Simulation summary

## GeMgNa2S4 [I-42m, tetragonal]
r²SCAN, of the electrons alone, at long wavelengths results
refractive index: 2.116
birefringence: 0.122